compound	symmetry	lab value	method	formation energy [eV atom⁻¹]
Li$_2$C$_2$O$_2$N$_8$·4H$_2$O	P$\bar{1}$, #2	-	r2SCAN+D4	-0.59
NaBC	P6$_3$/mmc, #194	-	r²SCAN	-0.12
Mg$_2$Ge$_3$O$_8$	P4$_3$32, #212	-	HSE06	-2.06
Zr$_2$BN	R$\bar{3}$m, #166	-	r²SCAN	-1.29
Ho-Tl compound Ho$_3$Tl$_5$	Cmcm, #63	-	r²SCAN	-0.39
Sc-Pt-Al compound ScPtAl$_2$	Cmcm, #63	-	r²SCAN	-1.05
Ba$_4$LaS$_5$ (barium lanthanum sulfide)	I4/m, #87	-	r2SCAN+rVV10	-2.42
Li-Ba-Bi compound Li$_4$Ba$_3$Bi$_4$	Immm, #71	-	r²SCAN	-0.95
Zn$_3$Ti$_2$O$_7$ (zinc titanium oxide)	Cmc2$_1$, #36	-	r²SCAN	-2.42
Al$_2$MgO$_4$ spinel	Fd$\bar{3}$m, #227	formation enthalpy = -552.6 kcal/mol (spinel, 298.15 K, equilibrium)	r2SCAN+U	-3.34
Pr$_3$BiO$_6$ (praseodymium bismuth oxide)	R$\bar{3}$, #148	-	HSE06	-2.80
Mg$_2$Na$_3$SbO$_6$	C2/m, #12	-	HSE06	-2.08
Zn-Al compound ZnAl$_2$	P$\bar{3}$m1, #164	-	r²SCAN	0.03
Sr24Ca7PdO32	R3m	-	r²SCAN	-2.90
Na2O2	P-62m	formation enthalpy = -510.9 kJ/mol, or -1.324 eV/atom (298 K)	HSE06	-1.06
Cs$_3$Ag$_2$F$_6$ (cesium silver fluoride)	C2/c, #15	-	HSE06+D3	-2.10
MgPa$_2$O$_6$ (magnesium protactinium oxide)	Immm, #71	-	r²SCAN	-3.66
CsSnSe$_3$ (cesium tin selenide)	P$\bar{1}$, #2	-	r²SCAN	-0.82
DyAlO3	Pnma	formation enthalpy = -1794.6 kJ/mol (perovskite, 298 K)	r²SCAN	-3.67
TaNb$_2$O$_6$ (tantalum niobium oxide)	P4$_2$/mnm, #136	-	r²SCAN	-2.81
ThNi$_2$Si$_2$ (thorium nickel silicide)	I4/mmm, #139	-	PBEsol	-0.91
stannite CdAg$_2$GeSe$_4$	-	-	r2SCAN+rVV10	-0.34
Ti5Fe4Cu	P4/mmm	-	r²SCAN	-0.19
V-Pd-Au compound VPd$_6$Au	P4/mmm, #123	-	r²SCAN	-0.20
Pr4Cu3Bi8	P-42m	-	r²SCAN	-0.63
FePd15Se32	P-1	-	r²SCAN	-0.30
CuSn$_2$Sb$_3$ (copper tin antimonide)	P3m1, #156	-	r2SCAN+rVV10	0.09
MgZrO$_3$ (magnesium zirconium oxide)	R$\bar{3}$, #148	-	r2SCAN+rVV10	-3.43
triclinic US2O9	No. 2	-	r2SCAN+rVV10	-2.00
AlVO$_4$ (aluminum vanadium oxide)	C2/m, #12	-	r2SCAN+U	-2.78
Li$_2$SnO$_6$H$_6$	P2$_1$/c, #14	-	HSE06	-1.43
AgSc$_7$Hf$_{16}$N$_{16}$ (silver scandium hafnium nitride)	Fmmm, #69	-	r²SCAN	-1.49